nitrided SiO<sub>2</sub>/Si(110), Si atom (bonded to 4 Si at 2.31 to 2.41 Å; 0.9 Å into the Si from the interface) in a stack by HSE06 hybrid DFT (remark: one small model of the interface) → ground-state intrinsic atomic orbital (IAO) charge on the silicon atom -0.19 e